formula, case, theory, remark, result
"substrate-free Hf0.5Zr0.5O2 film with a thickness of 8 cation layers, cut parallel to the (011) plane of the polar Pca21 crystal", "1 OH⁻ attached to the positive polar surface and 1 H⁺ to the negative one per 75 Å², 1×2 in-plane supercell, polar c axis, Hf planes alternating with Zr planes", PBEsol on r2SCAN+rVV10 geometries, "not checked against measurements; includes the effect of the field from its faces' net charge; rough, as the bare film leaves this phase", "energy change from the bare film (per pair of charges put on the faces, taking up H2O, negative if favorable) 0.671 eV"
a free-standing (100) film of 8 cation layers cut from tetragonal (P42/nmc) ZrO2, "indexed on a 3.6 × 3.6 × 5.2 Å cell, with 3 HF taken up on each face per 37 Å² cell", r2SCAN+rVV10, "not checked against measurements; it may have no barrier to the lower form; rough, as the bare film leaves this phase; only metastable", "energy change from the bare film (per HF taken up, negative if favorable) -1.823 eV"